Calculated properties

PBEsol run on monoclinic AlAg2Co3 (space group C2/m), (100) facet, 16.2 Å film (remark: doubtful: the cells may differ in a second way, such as a distortion that only some of them made, so their differences needn't come from the stated change) finished: average nearest-neighbour interatomic distance = 2.472 Å, geometric slab thickness excluding atomic radii = 15.32 Å, shortest interatomic distance = 2.332 Å
optB88-vdW run on monoclinic TaHfS2Se2 (space group Cm), sheet, 1 layer finished: cleavage energy E_cl = 0.5 J/m²
PBEsol run on Mg4La5Al (space group P4/mmm), (110) surface, 10.9 Å film finished: surface energy per unit area = 0.9 J/m²
HSE06 run on monoclinic LuHOSe (space group P21/m), (100) facet, 10.1 Å film finished: calculated direct gap E_g,dir = 3.635 eV
rVV10 run on tetragonal MoOBr4 (space group I4), neutral native Br interstitial, 30-atom cell, from the pure elements finished: formation enthalpy = 1.0 eV
PBEsol run on tetragonal GaAl3Pt4Ti4Li4 (space group I4mm) (remark: doubtful: the cell and its end members may not have kept one structure) finished: mixing energy relative to LiTiPtGa and LiTiPtAl in the P4/nmm structure = 1.148 meV/atom
PBEsol+D3(BJ) run on orthorhombic ordered GaAs0.125Sb0.875 (space group Amm2), neutral missing Ga atom (site 2 of 5), 32-atom cell finished: calculated E_gap (HOMO-LUMO) = 0.000 eV
EAM (force field) run on MgPd8 (space group I4/mmm), (100) surface, 8.3 Å film finished: surface energy per unit area = 1.7 J/m²